Simulation summary

hexagonal manganese nickel phosphide MnNiP (#189), point defect Se_P (next to 3 Mn and 6 Ni), 11.1% Se-doped by DFT-PBEsol -> density of states within about 0.4 eV of the Fermi level 0.670 states/eV per atom, spin polarisation near the Fermi level -42.98 %, net spin moment of the cell 20.02 μB, largest spin moment on one atom 2.221 μB
(0001)-oriented hexagonal TaSi2 surface, slab thickness = 8.7 Å by DFT-PBEsol -> density of states within about 0.2 eV of the Fermi level 0.735 states/eV per atom
trigonal MgCd2SeTe2 (#156) by HSE06@PBE -> calculated band gap 1.3 eV
hexagonal Y4As2S3 (#187), point defect Zr_Y (6-fold site), site fraction 1/12 by DFT (r2SCAN) -> substitution energy 1.6 eV